Simulation summary

Task: estimate the HSE06 hybrid DFT result for GeTcO₄ (P2₁/c).
Answer: calculated least direct gap 2.53 eV, density 6.41 g/cm³ and energy above competing phases 18 meV/atom